DFT results

- Ca₃Mg₂NbO₆ (C2): r2SCAN (remark: doubtful) mixing energy relative to Mg₅NbO₆ and Ca₅NbO₆ in the C2/m structure 35.74 meV atom⁻¹